Calculated properties

With HSE06, we obtain for tungsten interstitial embedded in the layer of an unsupported 2H-WSe<sub>2</sub> monolayer (remark: the same atoms are lower as another defect; not checked against measurements) a binding energy of the free neutral atom to the sheet (positive if bound) of 1.97 eV.